TaZnAl2 (P4/mmm, tetragonal), molybdenum replacing tantalum (Mo(Ta)), 1-in-8 replacement by OFR2 → electronic DOS in a window of about ±0.4 eV centered on the Fermi energy 0.453 states/eV per atom
RuPt2CuAl2 (P-4m2, tetragonal), neutral copper-on-platinum antisite defect (Cu(Pt)), 24-atom host supercell by PBEsol → electronic DOS in a window of about ±0.4 eV centered on the Fermi energy 0.677 states/eV per atom
Ti2FeCoSb2 (I-42d), neutral Fe-on-Co antisite, 24-atom cell by MS1 → electronic DOS in a window of about ±0.4 eV centered on the Fermi energy 0.353 states/eV per atom, spin polarization P close to the Fermi level -83.09 %, total magnetization of the cell 5 μ_B, largest on-site spin moment 1.616 μ_B
TiRhAs (P31m, trigonal), magnesium replacing titanium (Mg(Ti)), 1-in-9 replacement by r²SCAN+rVV10 → electronic DOS in a window of about ±0.4 eV centered on the Fermi energy 0.695 states/eV per atom
Cr3Si-type V3Pt by TM → electronic DOS in a window of about ±0.4 eV centered on the Fermi energy 1.221 states/eV per atom
LaCuO3 (R-3c), Pb substituting for Cu, 1 in 8 by HSE06 (remark: doubtful: the cells may differ in a second way, such as a distortion that only some of them made, so their differences needn't come from the stated change) → electronic DOS in a window of about ±0.4 eV centered on the Fermi energy 0.101 states/eV per atom
TiAu2 (I4/mmm, tetragonal), palladium replacing gold (Pd(Au)), 1-in-18 replacement by r²SCAN → electronic DOS in a window of about ±0.4 eV centered on the Fermi energy 0.524 states/eV per atom, spin polarization P close to the Fermi level 39.18 %, total magnetization of the cell 4.096 μ_B, largest on-site spin moment 0.490 μ_B
Ba2CuZnO4 (P4/mmm, tetragonal), aluminum replacing copper (Al(Cu)), 1-in-4 replacement by HSE06 → electronic DOS in a window of about ±0.4 eV centered on the Fermi energy 0.020 states/eV per atom
BaAu2Al3 (C2/m, monoclinic) by r²SCAN → electronic DOS in a window of about ±0.4 eV centered on the Fermi energy 0.388 states/eV per atom
Ca2HfIr3 (P63/mmc, hexagonal), neutral calcium vacancy (V(Ca)), 36-atom host supercell by vdW-DF-cx → electronic DOS in a window of about ±0.4 eV centered on the Fermi energy 0.607 states/eV per atom
TaSn3S6Se2, neutral sulfur vacancy (V(S)) (site 6 of 6) in a sheet, 36-atom host supercell by EV93 → electronic DOS in a window of about ±0.4 eV centered on the Fermi energy 0.245 states/eV per atom
Au2Ag5Zn4 (C2/m, monoclinic), gallium replacing zinc (Ga(Zn)) (next to 7 Ag, 2 Au and 3 Zn), 1-in-12 replacement by HSE06 → electronic DOS in a window of about ±0.4 eV centered on the Fermi energy 0.201 states/eV per atom
MgScGa (P31m), neutral Mg vacancy, 27-atom cell by MGGAC → electronic DOS in a window of about ±0.4 eV centered on the Fermi energy 0.384 states/eV per atom
Ca2Ir4ZnGe3 (P-4m2, tetragonal), neutral iridium vacancy (V(Ir)) (site 3 of 3), 30-atom host supercell by LDA → electronic DOS in a window of about ±0.4 eV centered on the Fermi energy 0.389 states/eV per atom
Bi2Sn3As6 (Cm, monoclinic) by r²SCAN → electronic DOS in a window of about ±0.4 eV centered on the Fermi energy 0.258 states/eV per atom
Sn3Te4 (R-3m, rhombohedral), arsenic replacing tin (As(Sn)) (site 2 of 2), 1-in-12 replacement by optB86b-vdW → electronic DOS in a window of about ±0.4 eV centered on the Fermi energy 0.497 states/eV per atom
V6WSi (Pm-3, cubic), neutral vanadium vacancy (Vac(V)), 32-atom host supercell by r²SCAN → electronic DOS in a window of about ±0.4 eV centered on the Fermi energy 0.955 states/eV per atom
Pd5Zn6 (C2/m, monoclinic) by r²SCAN+D3(BJ) → electronic DOS in a window of about ±0.4 eV centered on the Fermi energy 0.292 states/eV per atom
Sc2Co3Al (P63/mmc, hexagonal) by PBEsol → electronic DOS in a window of about ±0.4 eV centered on the Fermi energy 1.178 states/eV per atom, arithmetic mean of the Voigt and Reuss shear moduli 57.86 GPa, aggregate Young's modulus Y (VRH) 153.8 GPa, c11 262.2 GPa, c12 90.31 GPa, c13 100.0 GPa
Pt8Sb (I4/mmm, tetragonal), neutral platinum vacancy (V(Pt)) (next to 11 Pt and 1 Sb), 27-atom host supercell by MS1 → electronic DOS in a window of about ±0.4 eV centered on the Fermi energy 0.947 states/eV per atom
Ru2Co5Cu5 (P3m1) by BLYP → electronic DOS in a window of about ±0.4 eV centered on the Fermi energy 0.895 states/eV per atom, spin polarization P close to the Fermi level -20.55 %, largest on-site spin moment 1.594 μ_B
Ta3Re3S11Cl (P1, triclinic), middle dopant–dopant configuration by optB88-vdW → electronic DOS in a window of about ±0.4 eV centered on the Fermi energy 0.287 states/eV per atom
IrCo2Ag (R-3m, rhombohedral), nickel replacing cobalt (Ni(Co)) (next to 9 Co and 3 Ir), 25% Ni substitution by r²SCAN → electronic DOS in a window of about ±0.4 eV centered on the Fermi energy 0.916 states/eV per atom, spin polarization P close to the Fermi level -44.07 %, total magnetization of the cell 6.468 μ_B, largest on-site spin moment 2.073 μ_B
Cu2O3 (Cmmm, orthorhombic) by BLYP → electronic DOS in a window of about ±0.4 eV centered on the Fermi energy 0.690 states/eV per atom, largest on-site spin moment 0.000 μ_B
CuInGa4O8 (F-43m) by PBEsol → electronic DOS in a window of about ±0.4 eV centered on the Fermi energy 0.468 states/eV per atom, spin polarization P close to the Fermi level -12.17 %, largest on-site spin moment 0.098 μ_B
MoCr2 (P63/mmc, hexagonal) by LDA → electronic DOS in a window of about ±0.4 eV centered on the Fermi energy 1.350 states/eV per atom
Hf3TiAl8 (R3m), Nb substituting for Hf (next to 12 Al, 1 Hf and 3 Ti), 1 in 12 by HSE06 → electronic DOS in a window of about ±0.4 eV centered on the Fermi energy 0.307 states/eV per atom
V5Ru (Cmmm, orthorhombic) by r²SCAN → electronic DOS in a window of about ±0.4 eV centered on the Fermi energy 1.000 states/eV per atom
Zr10Ga6C (P-31m, trigonal), neutral zirconium vacancy (V(Zr)) (site 2 of 3), 34-atom host supercell by HISS → electronic DOS in a window of about ±0.4 eV centered on the Fermi energy 0.510 states/eV per atom
Zr2Ag (I4/mmm, tetragonal), indium replacing silver (In(Ag)), 20% In substitution by PBEsol → electronic DOS in a window of about ±0.4 eV centered on the Fermi energy 0.888 states/eV per atom
Hf2Si (I4/mcm, tetragonal) by r²SCAN → electronic DOS in a window of about ±0.4 eV centered on the Fermi energy 0.399 states/eV per atom
delta-Ni2Al3 by revTPSS → electronic DOS in a window of about ±0.4 eV centered on the Fermi energy 0.288 states/eV per atom